Computed values

Task: estimate the PBEsol+D3 result for CdSr3CaO5 in Cm, #8 (remark: doubtful: it includes the strain energy of another functional's geometry).
Answer: formation energy per atom -2.7 eV atom⁻¹

Task: estimate the PBEsol result for a film, in (110) orientation, of BaPdS2 (t ≈ 11 Å, outermost Ba atoms replaced with Sr).
Answer: ionisation energy 3.8 eV

Task: estimate the r2SCAN+rVV10 result for HfW2MoSi7As in Amm2, #38 (closely spaced impurity pair).
Answer: average DOS within approximately ±0.4 eV of the Fermi level 0.249 states/eV per atom

Q: What does BEEF-vdW give for a neutral O vacancy (next to 3 Mg and 3 Ni) in Mg5Ni3O8 in R-3m (32-atom cell, from the pure elements) (remark: doubtful: it includes the strain energy of another functional's geometry)?
A: The E_form is 4.3 eV.

Q: What does r2SCAN+D3(BJ) give for the neutral H self-interstitial in phosphonium bromide in P4/nmm, #129 (48-atom simulation cell)?
A: The largest host-atom relaxation distance is 0.224 Å.

Task: estimate the r2SCAN+rVV10 result for NaPt3O4 in Pm-3n.
Answer: average DOS within approximately ±0.4 eV of the Fermi level 0.172 states/eV per atom

Q: What does HSE06 give for Mn at the Al position in Pt3Al in I4/mcm, #140 (1 in every 8 substituted)?
A: The M_tot per cell is 6.203 Bohr magnetons and the maximum site-projected spin moment is 4.418 Bohr magnetons.

Q: What does r2SCAN give for a (0001)-oriented surface of AgCu2 in P3112, #151 (13.0 Å thin film) (remark: doubtful)?
A: The work function is 4.6 eV.

Q: What does r2SCAN give for a neutral Sn antisite on the Te site (next to 2 Hg, 1 Pb and 3 Sn) in Pb2Sn3HgTe6 in P-1, #2 (relative to the pure elements, supercell of 36 atoms)?
A: The E_form is 0.8 eV.

Q: What does PBEsol+D3(BJ) give for Cs4Na4Tl4Bi3Sb in R3m, #160?
A: The computed Eg is 0.3 eV.

Q: What does HSE12s give for a (110)-oriented surface of FeRh2In in Fm-3m, #225 (6.5 Å thin film)?
A: The average DOS within approximately ±0.2 eV of the Fermi level is 0.334 states/eV per atom, the spin polarization around the Fermi energy is -21.17 % and the maximum site-projected spin moment is 3.891 Bohr magnetons.

Task: estimate the r2SCAN result for a (100)-oriented surface of SrMg2PtSi in I4mm, #107 (11.0 Å thin film).
Answer: surface energy 1.1 J m-2

Q: What does HSE06 give for a (10-11) film of Mg2LaAs2 (about 10 Å thick (on the ordered crystal's own axes), with Bi for the outermost As)?
A: The average DOS within approximately ±0.2 eV of the Fermi level is 0.481 states/eV per atom.

Q: What does HSE06 give for the (100) surface of LaPdSb2 in P4/nmm (8.9 Å film) (remark: doubtful: it includes the strain energy of another functional's geometry)?
A: The surface energy is 0.9 J m-2.

Task: estimate the r2SCAN result for YHf2Zr3N6 in C2/m, #12.
Answer: minimum nearest-neighbour distance 2.251 Å

Task: estimate the HSE06 result for CoPd2PtNi8B4 in Cm, #8.
Answer: average DOS within approximately ±0.4 eV of the Fermi level 0.352 states/eV per atom, spin polarization around the Fermi energy -15.63 % and maximum site-projected spin moment 2.356 Bohr magnetons

Q: What does r2SCAN+SOC give for BaAuSn in Imm2, #44?
A: The average DOS within approximately ±0.2 eV of the Fermi level is 0.317 states/eV per atom.

Task: estimate the PBEsol result for a (100)-oriented surface of EuFCl in P4/nmm, #129 (10.1 Å thin film).
Answer: maximum site-projected spin moment 6.802 Bohr magnetons

Q: What does HSE06 give for a (100)-oriented surface of PtGeS in Pca21, #29 (11.7 Å thin film) (remark: doubtful: it includes the strain energy of another functional's geometry)?
A: The surface energy is 1.3 J m-2.

Task: estimate the rev-vdW-DF2 result for a neutral W vacancy (site 3 of 3) in W3VS5Se3 in Pm (24-atom cell).
Answer: average DOS within approximately ±0.4 eV of the Fermi level 0.414 states/eV per atom

Task: estimate the r2SCAN+rVV10 result for the (110) surface of Ti2WRh in P4/mmm (4.4 Å film).
Answer: work function 4.2 eV

Q: What does r2SCAN give for Ti2NbCN2 in I4mm?
A: The cell volume per atom is 10 Å^3/atom.

Task: estimate the GAM result for a (110)-oriented surface of Cs2Ni3S4 in Fmmm, #69 (10.1 Å thin film).
Answer: magnetic moment 0.1 μB per atom

Task: estimate the rVV10 result for arsenic(III) telluride in C2/m, #12.
Answer: cell volume per atom 30 Å^3/atom

Q: What does HSE06 give for Fe4CoGa in P4/mmm, #123 (remark: doubtful: it includes the strain energy of another functional's geometry)?
A: The formation energy per atom is -0.1 eV atom⁻¹.

Task: estimate the LDA result for a (110)-oriented surface of MgVO3 in Cmcm, #63 (9.3 Å thin film).
Answer: maximum site-projected spin moment 0.949 Bohr magnetons

Task: estimate the PBEsol result for the neutral Si vacancy (next to 9 Si, 4 Ti and 1 W) in Ti3WSi8 in C222, #21 (relative to the pure elements, supercell of 24 atoms).
Answer: E_form 2.4 eV

Task: estimate the HSE06+D3 result for Al3GaTe2Se2 in Cm.
Answer: lattice parameter along the a axis 6.774 Å, unit-cell parameter b 3.914 Å, cell parameter along the c axis 17.22 Å, crystallographic density Dx 4.137 g/cm3, average distance from each atom to its closest neighbor 2.543 Å and average distance between Al and its 4 nearest neighbours 2.569 Å

Q: What does vdW-DF-cx give for the (010) surface of Sc6Sb3AsSe2 in C2/m (11.8 Å film) (remark: doubtful: it includes the strain energy of another functional's geometry)?
A: The surface energy is 1.1 J m-2.

Q: What does r2SCAN+rVV10 give for neutral He in an interstitial position in TlAu3O6 in C2/m, #12 (relative to the pure elements, supercell of 30 atoms)?
A: The E_form is 0.5 eV.

Task: estimate the PET-OMat-S (machine-learned potential) result for a neutral Ni-on-Ge antisite in Mn2Ni5Ge in Pbam (32-atom cell, from the pure elements).
Answer: E_form 0.5 eV

Q: What does PBEsol give for a (110)-oriented surface of MoCo2Al in P4/mmm, #123 (9.5 Å thin film)?
A: The average DOS within approximately ±0.2 eV of the Fermi level is 0.892 states/eV per atom.